Computed values

1. CsPdCl3 in C2/m: r2SCAN reciprocal of the direction-averaged inverse hole effective mass 2.949 m₀
2. CaCP2 in R-3m: LDA reciprocal of the direction-averaged inverse hole effective mass 0.172 m₀, single-crystal elastic constant C11 38.49 GPa, single-crystal elastic constant C12 29.97 GPa, single-crystal elastic constant C13 33.90 GPa, single-crystal elastic constant C33 80.50 GPa
3. MgCd2Zn3Te6 in P3m1: PBEsol reciprocal of the direction-averaged inverse hole effective mass 0.250 m₀, VRH shear modulus G 17.00 GPa, VRH-averaged elastic modulus E 45.15 GPa, single-crystal elastic constant C11 69.75 GPa, single-crystal elastic constant C12 31.31 GPa
4. FeInF6 in R-3: r2SCAN (remark: not the ground state; doubtful) reciprocal of the direction-averaged inverse hole effective mass 2.002 m₀
5. Cs3NbSe3Te in R3m: vdW-DF3-opt2 reciprocal of the direction-averaged inverse hole effective mass 1.589 m₀
6. Sr2ScBiO6 in R-3: r2SCAN+D3(BJ)-ATM (remark: doubtful) reciprocal of the direction-averaged inverse hole effective mass 3.093 m₀
7. CdMgSSe in P-4m2: PBEsol reciprocal of the direction-averaged inverse hole effective mass 0.408 m₀, VRH shear modulus G 16.16 GPa, VRH-averaged elastic modulus E 44.09 GPa, single-crystal elastic constant C11 82.66 GPa, single-crystal elastic constant C12 34.10 GPa
8. Ba2GaO3Cl in P4/nmm: BEEF-vdW reciprocal of the direction-averaged inverse hole effective mass 1.734 m₀
9. ZnSiN2 in R3m: LDA reciprocal of the direction-averaged inverse hole effective mass 0.668 m₀
10. RbLi2AsBr6 in R-3: GAM reciprocal of the direction-averaged inverse hole effective mass 2.346 m₀
11. Cs3YNb2O8 in P-3m1: LDA (remark: doubtful) reciprocal of the direction-averaged inverse hole effective mass 3.245 m₀
12. LiScSe2 in P-3m1: rSCAN reciprocal of the direction-averaged inverse hole effective mass 0.391 m₀
13. BeNa2SiSe4 in I-4: r2SCAN reciprocal of the direction-averaged inverse hole effective mass 0.551 m₀, highest zone-center phonon frequency of the computed cell 485.6 cm⁻¹
14. LuAuSSe in R-3m: PBEsol (remark: doubtful) reciprocal of the direction-averaged inverse hole effective mass 0.824 m₀
15. In4GaAl3P8 in I-4m2: TASK reciprocal of the direction-averaged inverse hole effective mass 0.295 m₀
16. TiOsAl2 in F-43m: r2SCAN reciprocal of the direction-averaged inverse hole effective mass 0.546 m₀
17. AlSc2In2N5 in Imm2: PBEsol reciprocal of the direction-averaged inverse hole effective mass 0.476 m₀
18. CsMgBeI5 in P1: TASK (remark: doubtful) reciprocal of the direction-averaged inverse hole effective mass 1.951 m₀
19. Mg2Zn3S2SeTe2 in Cm: PBEsol reciprocal of the direction-averaged inverse hole effective mass 0.515 m₀, highest zone-center phonon frequency of the computed cell 347.4 cm⁻¹, mixing energy relative to Zn5S2SeTe2 and Mg5S2SeTe2 in the Cm structure 23.88 meV atom⁻¹
20. Ca2Zn3Se3TeS in Cm: r2SCAN reciprocal of the direction-averaged inverse hole effective mass 0.458 m₀
21. ZnCdAl2I8 in P1: LDA (remark: doubtful) reciprocal of the direction-averaged inverse hole effective mass 1.747 m₀
22. VNbO5 in P4/nmm: r2SCAN+D3(BJ) reciprocal of the direction-averaged inverse hole effective mass 2.410 m₀
23. MgGa2Te2Se2 in C2: MS1 reciprocal of the direction-averaged inverse hole effective mass 0.353 m₀, mixing energy relative to MgGa2Te4 and MgGa2Se4 in the I-4 structure 12.91 meV atom⁻¹
24. Li4H2O2BrCl in Pm: r2SCAN (remark: doubtful) reciprocal of the direction-averaged inverse hole effective mass 0.701 m₀